| Formula | Case | Theory | Length of the newly formed Ir–O bond in the first product [Å] | Mayer bond index for the Ir-O bond formed in the first product | Charge on Ir in the first product from Hirshfeld population analysis [e] | r(H–O) for the bond formed in the second product [Å] | Second-product Mayer bond order for the newly created H–O bond |
|---|---|---|---|---|---|---|---|
| the gas-phase protolysis Ir(hfac)(CO)2 + HCOOH → Ir(HCOO)(CO)2 + Hhfac | Hhfac: hexafluoroacetylacetone (enol), hfac: hexafluoroacetylacetonate | ωB97X-D3(BJ) | 2.12 | 0.88 | 0.12 | 0.99 | 0.88 |